Calculated properties

When orthorhombic Be4HgS3Se2 (Imm2) is calculated with PBEsol, the directionally averaged hole effective mass (harmonic mean) is 0.459 m_e.